Calculated properties

| Crystal | System | Theory | Remark | Result |
|---|---|---|---|---|
| α-cristobalite SiO$_{2}$(101) slab with 4.9 single Si–OH groups per square nanometer of surface | reaction O-Sn(NMe2)3* + N2H4 → O-Sn(NMe2)2(NHNH2)* + HNMe2 (co-reactant's ligand exchange; following O-H* + Sn(NMe2)4 → O-Sn(NMe2)3* + HNMe2; the grafted Sn is bonded to one O of the surface), in-plane supercell area of 1.63 nm² | HSE06-D3(BJ)//r²SCAN+rVV10 | r2SCAN+rVV10 missed its lab check on barriers; a barrierless path may exist | ΔE‡ relative to the adsorbed reactants 0.10 eV; energy of the transition state with respect to the infinitely separated reactants -0.69 eV; reverse activation energy relative to the adsorbed products 0.02 eV; effective barrier with desorption included (largest climb from any state to a later one along the reaction path) 0.68 eV |
| H-terminated Si(110) (one H per surface Si atom) | etch step Cl2(g) → Cl (on the site's neighbour Si) + Cl (on the site's own Si), with the surface's Si-Si parted (the first reaction of Cl2 near the Si-Si back bond of (*Si)(*SiH)2SiH), simulation cell of 1.25 nm² | HSE06-D3(BJ)//r²SCAN+rVV10 with a CCSD(T) cluster correction | r2SCAN+rVV10 missed its lab check on barriers; another bond may react more easily | reaction barrier measured from the adsorbed initial state 1.06 eV; E$_{TS}$ (relative to separated reactants) 0.92 eV; energy barrier for the reverse reaction 3.51 eV; overall barrier height (largest energy of any state relative to any preceding state) 1.06 eV |
| β-Si$_{3}$N$_{4}$(0001) with respective NH$_{2}$ and NH surface densities of 6.0 and 6.0 nm⁻² | reaction N-GaEt2* + N2H4 → N-GaEt(NHNH2)* + C2H6 (co-reactant's ligand exchange; following N-H* + GaEt3 → N-GaEt2* + C2H6; the grafted Ga is bonded to one N and one NH2 of the surface), in-plane supercell area of 1.50 nm² | HSE06-D3(BJ)//r²SCAN+rVV10 with a ωB97M-V cluster correction | r2SCAN+rVV10 missed its lab check on barriers | ΔE‡ relative to the adsorbed reactants 1.89 eV; energy of the transition state with respect to the infinitely separated reactants 1.35 eV; reverse barrier from an intermediate 2.24 eV |
| H-terminated Ge(111) (one H per surface Ge atom) | etch step (*Ge)3Ge(CH3) + H2O(g) → (*Ge)2Ge(CH3)(OH) + *GeH (H2O breaking the Ge-Ge back bond), simulation cell of 1.25 nm² | HSE06-D3(BJ)//r²SCAN+rVV10 with a ωB97M-V cluster correction | r2SCAN+rVV10 missed its lab check on barriers | reaction barrier measured from the adsorbed initial state 2.30 eV; E$_{TS}$ (relative to separated reactants) 2.19 eV; energy barrier for the reverse reaction 1.20 eV; overall barrier height (largest energy of any state relative to any preceding state) 2.30 eV |
| hydroxylated monoclinic-phase ZrO$_{2}$(-111) at 4.5 bridging OH per nm² | reaction O-H* + Sn(NMe2)4 → O-Sn(NMe2)3* + HNMe2 (first ligand exchange), in-plane supercell area of 1.33 nm² | rev-vdW-DF2//r²SCAN+rVV10 | r2SCAN+rVV10 missed its lab check on barriers | ΔE‡ relative to the adsorbed reactants 0.02 eV; energy of the transition state with respect to the infinitely separated reactants -1.84 eV; reverse activation energy relative to the adsorbed products 0.18 eV |